First-principles data

Y6AsN2S2 (C2/m) by r²SCAN -> average DOS within approximately ±0.4 eV of the Fermi level 0.365 states/eV per atom
Cu6SnO8 (Fm-3m, cubic), neutral copper-site vacancy (V_{Cu}), 30-atom supercell by MS-B86bl -> average DOS within approximately ±0.4 eV of the Fermi level 0.417 states/eV per atom
nine-layer rhombohedral barium ruthenium trioxide, yttrium atom occupying a barium lattice site (Y_{Ba}) (site 2 of 2), 1 out of 6 by HSE06 (remark: doubtful: the cell isn't fully relaxed) -> average DOS within approximately ±0.4 eV of the Fermi level 0.219 states/eV per atom
ordered MgIn0.5Ga0.5 (P4/mmm, tetragonal) by HSE06 (remark: doubtful: differences from other cells or methods may come from unequal k-meshes, smearings or other settings) -> average DOS within approximately ±0.4 eV of the Fermi level 0.306 states/eV per atom
YSi (Cmcm) by r²SCAN -> average DOS within approximately ±0.4 eV of the Fermi level 0.558 states/eV per atom, G_VRH 66.53 GPa, E_Hill 159.8 GPa, νH 0.201, aggregate compressional wave velocity VP 6.321 km/s, shear sound speed (polycrystalline) 3.865 km/s
Nb3Au2 (I4/mmm, tetragonal), tungsten atom occupying a niobium lattice site (W_{Nb}) (next to 2 Au and 12 Nb), with 16.7% tungsten by r²SCAN -> average DOS within approximately ±0.4 eV of the Fermi level 0.565 states/eV per atom
NiFe (P2/m, monoclinic) by HSE06 -> average DOS within approximately ±0.4 eV of the Fermi level 0.410 states/eV per atom, spin polarisation of the electronic states near the Fermi level -45.37 %, highest spin magnetic moment among all atomic sites 3.156 μ_B [measured: Fe0.5Ni0.5 (alloy, Fm-3m): ordered moment = 2.6 μB (for Fe, neutron diffraction and magnetometry)]
β1-Cu3Al, molybdenum atom occupying an aluminum lattice site (Mo_{Al}), 1 out of 8 by MS-PBEl -> average DOS within approximately ±0.4 eV of the Fermi level 0.371 states/eV per atom, spin polarisation of the electronic states near the Fermi level -5.50 %, total spin moment ms of the cell 2.28 μ_B, highest spin magnetic moment among all atomic sites 1.344 μ_B